First-principles data

[DFT (PBEsol)] TiO2 [Fd-3m, no. 227], Cl at the O position, 1 in 16: lattice constant a = 8.260 Å, mean distance from the doped site to its 2 nearest neighbours = 2.366 Å, change in volume per atom = -3.010 %